Calculations on HCl on Al/Cu-terminated θ-CuAl2(101) with rev-vdW-DF2 (remark: this method missed its lab check) yield an adsorption energy (negative if bound) of -0.26 eV. Calculations on K diffusion by exchange with a vacancy in AlV2C (P63/mmc, no. 194) (on Al's site, paired with a vacancy of Al) with r2SCAN yield a magnetic moment of K (in the lowest state) of 0 μB, a relaxation volume (in the lowest state) of 10.2 Å³, a shortest K-V distance (in the lowest state) of 2.41 Å and a shortest K-Al distance (in the lowest state) of 2.79 Å. With B3LYP-D4/C-PCM, we obtain for the first transition state in the aqueous oxidation of the Si-Si bond of Si(SiH3)F2-SiH3 (a cluster model of silicon) by HO2⁻ (2 further explicit waters, etchant at 1 mol/L, multistep oxidation; at this point: Si-O forms) a Si-Si distance (bond to the leaving group) of 2.369 Å, a magnitude of the imaginary frequency of 62 cm-1, a Si-O distance (forming bond) of 2.530 Å and an angle between the forming bond and the bond to the leaving group of 178 degrees. Calculations on a substitutional Tc atom in diamond (C) (net spin 1 μB at charge 0 and 0 μB at charge -1) with HSE06 (remark: such values missed their lab check) yield an emission width at 0 K (electron capture at charge 0) of 0.13 eV and an emission width at 0 K (hole capture at charge -1) of 0.12 eV. Calculations on an O atom (bonded to 1 In and 2 Ga at 1.85 to 2.08 Å) in amorphous ternary oxide containing indium and gallium in a mole ratio of 1 to 2 (defect-free, quenched sample 5) with r2SCAN with semicore states (remark: such values missed their lab check; a learned potential made the glass) yield a quadrupole coupling C_Q of ¹⁷O of 4.95 MHz. With r2SCAN+rVV10, we obtain for GaMe3 adsorbed on bare β-Si3N4(10-10) (coverage 0.76 per nm², reacted: split into GaCH3 (on N) and 2 × CH3 (on Si), 2 Ga-C bonds opened) (remark: not checked against measurements; other products may be lower) a reactive adsorption energy from the gas (negative if exothermic) of -7.35 eV. With r2SCAN, we obtain for BAs (F-43m) with Te on 3.12% of the As sites (1.1×10²¹ cm⁻³) (periodic array of neutral dopants, at the undoped r2SCAN lattice, no spin-orbit coupling) (remark: not checked against measurements) a Fermi level above the conduction band edge of 0.294 eV. Calculations on breaking of the Hf-O bond of HfF3-OSi(OH)3 by water in aqueous solution (a model cluster for hafnium silicate) (3 further explicit waters, in pure water, hydrolysis) with ωB97M-V/C-PCM//B3LYP-D4 (remark: this method missed its lab check; includes the metal's uptake of water; the metal may hold too few waters; forms with a further bridge, which can be much lower, were left out) yield a Gibbs energy of the transition state relative to the separated reactants (Hf-O breaks, 25 °C) of -69.9 kJ/mol.